First-principles data

pristine Al(111), surface Al atom (bonded to 9 Al, and to O of the adsorbate; 0.2 Å above the adsorbate-free surface's top heavy atom) beside intact adsorbed Si(OEt)4, adsorbed at an areal density of 0.91/nm² by RPBE ΔSCF on r2SCAN+rVV10 geometries (remark: its lab check passed, but had no case like this) → Al 2p3/2 binding energy (referenced to the Fermi level, calibrated to one measured line) 73.08 eV, E_B(Al 2p3/2) − E_B(substrate Al 2p3/2) 0.43 eV
pristine (1-102) facet of α-phase Al2O3, surface Al atom (bonded to 5 O, and to F of the adsorbate; level with the adsorbate-free surface's top heavy atom) beside reacted HF (split into F (on Al) and H (on O)), adsorbed at an areal density of 0.82/nm² by r2SCAN ΔSCF on r2SCAN+rVV10 geometries (remark: its lab check passed, but had no case like this; its calibration, in a metal, may not carry over; other products may be lower) → Al 2p3/2 binding energy (referenced to the vacuum level of the adsorbate-free surface, calibrated to one measured line) 79.21 eV